Computed values

According to PBE0-D3(BJ)//ωB97X-D3(BJ), the gas-phase dissociative electron attachment e⁻ + Sn(NMe2) → Sn + NMe2⁻ (remark: not checked against measurements; an atom's spin-orbit lowering may be too small) has an Eth (thermochemical, 0 K) of 2.05 eV.
At the HSE level, beta-MoGe2 [I4/mmm] (r2SCAN structure) shows a Fermi velocity averaged over the Fermi surface of 6.07 ×10⁵ m/s.
At the a collision-limit estimate on ωB97M-V//PBE0-D3(BJ) level, the gas-phase reaction Ni(tfac)2 → Ni(tfac) + tfac (tfac: trifluoroacetylacetonato) (remark: not checked against measurements; spin-contaminated; a ground state's spin is unsure) shows an upper limit of log10 k∞ (k∞ in s⁻¹) at 200 °C of -18.3, an upper limit of log10 k∞ (k∞ in s⁻¹) at 300 °C of -11.2 and an upper limit of log10 k∞ (k∞ in s⁻¹) at 400 °C of -6.2.
At the r²SCAN level, vacancy-trapped nitrogen in V [Im-3m] (equilibrium vacancies, 1 bar N2, compound formation excluded) (remark: not checked against measurements; run without spin, though r2SCAN would give the crystal moments; a site further from the vacancy may bind it more; beyond the dilute limit, so only a formal value) shows a log10 of the equilibrium concentration of dissolved N in atoms per host atom at 100 °C of 3.3, a log10 of the equilibrium concentration of dissolved N in atoms per host atom at 400 °C of 0.1 and a log10 of the equilibrium concentration of dissolved N in atoms per host atom at 800 °C of -1.3.
At the r²SCAN level, polar orthorhombic (Pca21) ZrO2 with Sr on 3.12% of the cation sites and compensating vacancies on 1.56% of the O sites (single-domain (001) epitaxial film at -1% in-plane biaxial strain, single Zr31SrO63 SQS, 1 ∥ long axis, 3 ∥ polarization defined relative to the fluorite phase) (remark: not checked against measurements) shows an effective piezoelectric coefficient d33,f of a clamped film along the film normal of -2.90 pm/V.
According to ωB97M-V//ωB97X-D3(BJ), [Si(NiPr2)]⁻ → NiPr2 + Si⁻ (gas phase) (remark: not checked against measurements; a ground state's spin is unsure; more diffuse functions might bind the anion more) has a reaction energy for dissociation at 0 K of 2.65 eV.
According to RPBE-D3//r2SCAN+rVV10, Mo(CO)6 adsorbed on hydroxylated hexagonal La2O3(0001) with 10.0 OH per nm² (molecular adsorbate, areal density 0.83 nm⁻²) (remark: not checked against measurements; one of several forms of this termination; the surface is metastable, as it has a lower form; a bond of the surface opens) has an adsorption energy E_ads (negative = exothermic) of -1.04 eV.
According to r2SCAN + a Boltzmann size-effect model, hcp Ru [P63/mmc] ((11-20) top surface, current along [0001], single crystal with fully diffuse surfaces) has a thin-film resistivity at 295 K and 5 nm thickness of 8.09 uOhm cm, a thin-film resistivity at 295 K and 10 nm thickness of 6.89 uOhm cm and a thin-film resistivity at 295 K and 20 nm thickness of 6.21 uOhm cm.
At the r²SCAN level, a stack of monoclinic HfO2(001) between TaN(001) electrodes (interface 2) (remark: one small model of the interface) shows an area-normalized count of N–Hf bonds linking electrode and oxide of 3.0 per nm², a mean N-Hf bond length across the electrode/oxide interface of 2.17 Å, an area-normalized count of Ta–Hf bonds linking electrode and oxide of 0.8 per nm², a mean Ta-Hf bond length across the electrode/oxide interface of 3.16 Å, an area-normalized count of Ta–O bonds linking electrode and oxide of 9.1 per nm² and a mean Ta-O bond length across the electrode/oxide interface of 2.17 Å.
According to HSE06 (relaxed in HSE06), an O vacancy binding two H atoms in amorphous In-Ga-Zn-O (In:Ga:Zn = 1:3:2) (EF at the CBM, chemical potentials referenced to ½O2 and ½H2) (remark: a learned potential made the glass; not checked against measurements) has a formation energy standard deviation among defect sites, charge +2 of 0.49 eV and a formation energy standard deviation among defect sites, charge 0 of 0.28 eV.
According to scalar-relativistic r2SCAN, an isolated pair of neutral H and Os atoms (lowest electronic state found, spin-unrestricted) has an expectation value of the total spin-squared operator S² at r = 1.3 Å of 3.76.
At the r²SCAN level, P on N's site next to a vacancy of N in wurtzite GaN [P63mc] (charge +3) (remark: such values missed their lab check) shows an initial-state N 1s core-level binding energy shift relative to the pristine crystal for an atom 2.9 Å from the defect center of 1.30 eV, a ΔEB(N 1s) relative to the perfect crystal (initial state, mean of 2 atoms 3.5 Å from the defect centre) of 1.42 eV, an initial-state N 1s core-level binding energy shift relative to the pristine crystal for an atom 4.0 Å from the defect center of 1.43 eV, a ΔEB(N 1s) relative to the perfect crystal (initial state, mean of 2 atoms 4.2 Å from the defect centre) of 1.35 eV and a ΔEB(N 1s) relative to the perfect crystal (initial state, mean of 2 atoms 4.5 Å from the defect centre) of 1.28 eV.
At the r²SCAN level, GaAs [F-43m] (in shear on (001) along [110], other stresses relaxed) shows a shortest Ga–As bond length at peak stress among bonds present in the unstrained crystal of 2.37 Å and a largest separation of initially neighbouring gallium and arsenic atoms at the highest stress reached of 2.71 Å.
At the ωB97M-V//ωB97X-D3(BJ) level, gas-phase decomposition of the Si(CF3)2⁻ anion to CF3⁻ and neutral Si(CF3) (remark: not checked against measurements) shows a reaction energy for dissociation at 0 K of 3.52 eV.
According to CCSD(T)//ωB97X-D3(BJ), dissociative electron attachment to gas-phase HfF2(OH) yielding F⁻ and HfF(OH) (remark: not checked against measurements) has an Eth (thermochemical, 0 K) of 3.19 eV.
According to ωB97X-D3(BJ), the precursor complex for the gas-phase SiBr4 + SiH2 → SiH2BrSiBr3 insertion (multiplicity: singlet) has a Si–Br distance (bond broken in the reaction) of 2.22 Å, a Mayer bond order (MBO) of the Si–Br bond cleaved during the reaction of 1.07, an internuclear distance R(Si–Si) of the bond created by the reaction of 3.54 Å, a Mayer bond index for the Si-Si bond formed by the reaction of 0.05, a d(Si–Br) for the bond formed by the reaction of 2.63 Å and a Si-Br Mayer bond order (bond formed by the reaction) of 0.43.
According to LAK on r2SCAN geometries, a Ga atom (bonded to 5 O at 1.86 to 2.13 Å) in amorphous oxide with a metal composition of In:Ga:Zn = 3:1:1 (pristine, quenched model 1) (remark: such values missed their lab check; a learned potential made the glass) has a quadrupole interaction constant C_Q of the ⁷¹Ga nucleus of 11.8 MHz.
At the harmonic free energies on RPBE//rev-vdW-DF2 level, O adlayer on the mixed Co/Si-terminated CoSi2(110) surface (1.21 nm² of surface per periodic cell) (remark: not checked against measurements; rough, and ignores reactions; a lower bound, as no denser layer was counted) shows a thermodynamic equilibrium coverage (T = 200 °C, p = 10 Pa O2) of 19.8 per nm², a thermodynamic equilibrium coverage (T = 300 °C, p = 10 Pa O2) of 19.8 per nm² and a thermodynamic equilibrium coverage (T = 400 °C, p = 10 Pa O2) of 19.8 per nm².
At the ωB97X-D3(BJ) level, gaseous GeFBr3⁺ (doublet, cation of: tribromofluorogermane) shows a minimum Hirshfeld spin population on any Br atom of -0.01 and a max. Hirshfeld spin on any one Br atom of 0.50.
At the ωB97X-D3(BJ) level, gaseous MnI(CO)⁺ (sextet, cation of: carbonyliodomanganese) shows an interatomic distance d(Mn-I) of 2.422 Å, an interatomic distance d(Mn-C) of 2.263 Å and an angle C-Mn-I of 179 °.
At the r²SCAN level, Ta–vacancy pair on the Si sublattice in Ta2Si [I4/mcm] (remark: not checked against measurements; a lower path may exist) shows a pressure derivative of the migration enthalpy, ∂Hm/∂p, for jumps within the basal plane of 12.9 Å³, a ν* (Vineyard), ⊥ c of 60 THz and an unstable-mode frequency (magnitude) at the saddle point for a jump in the ab plane of 2.8 THz.
At the ωB97M-V//ωB97X-D3(BJ) level, gaseous MoF5(NCO) (name: pentafluoro(isocyanato)molybdenum) (remark: a structure keeps a stray imaginary mode) shows a negative-ion energy change on relaxing from the neutral's geometry of -0.50 eV.
According to ωB97M-V/SMD//B3LYP-D4, the intermediate in the aqueous cleavage of the Ga-O bond of Ga(OH)2(H2O)-OIn(OH)2(H2O) (a cluster model of an oxide of In, Ga, Zn or Sn, such as IGZO or ITO) by HF (3 further explicit waters, etchant at 1 mol/L, a path on which the metal first binds the new group; at this point: with the bond whole and a new group other than water on the metal) has a Wiberg bond order between the central Ga and the leaving O of 0.50, an intrinsic atomic orbital (IAO) charge on the Ga center of 1.34 e, an IAO partial charge of the leaving oxygen atom of -0.86 e and a new-bond Ga–F Wiberg index of 0.42.
At the PBEsol on r2SCAN geometries level, a substitutional copper impurity at the ruthenium site (CuRu) in RuTi [Pm-3m] (chemical-potential range limited by precipitation of the pure elements or by vacancies forming spontaneously, without other compounds as competing phases) (remark: not checked against measurements) shows a solution energy of Cu under Ru-rich conditions, relative to bulk Cu of 1.60 eV and a solution energy of Cu under Ti-rich conditions, relative to bulk Cu of 0.09 eV.